DFT results

PdSc3O (I4/mcm, tetragonal), (100) surface, 12.1 Å film by HISS (remark: doubtful: it includes the strain energy of another functional's geometry) -> surface energy γ 1.48 J m-2
Fe2ThGe2 (I4/mmm, tetragonal), (101) surface, 3.8 Å film by PBEsol -> average DOS within approximately ±0.2 eV of the Fermi level 0.895 states/eV per atom, spin polarization P close to the Fermi level -33.76 %, largest atomic spin magnetic moment 0.507 Bohr magnetons
ZnNb4Ti4 (I4/mmm, tetragonal), (100) surface, 18.7 Å film by HSE06 -> average DOS within approximately ±0.2 eV of the Fermi level 0.917 states/eV per atom
Al3Ni2Nb (P4/mmm, tetragonal) by PET-OMat-S (machine-learned potential) -> lowest optical-branch frequency at the BZ center (negative for an imaginary mode) 123.7 cm-1
InScN2 (Pmma, orthorhombic) by SCAN+rVV10 -> effective mass of electrons 0.39 m₀
GaRu3Sc4 (R-3m, rhombohedral), (10-10) surface, 6.5 Å film by HSEsol -> theoretical electronic band gap 0.00 eV
Sn3AgPd5 (P63/mcm, hexagonal), neutral Sn vacancy, 36-atom cell by HSE06 -> average DOS within approximately ±0.4 eV of the Fermi level 0.340 states/eV per atom
Sc2FeSiGe (C2/m) by r2SCAN -> mean bond length at the Fe site for 4-fold coordination 2.316 angstrom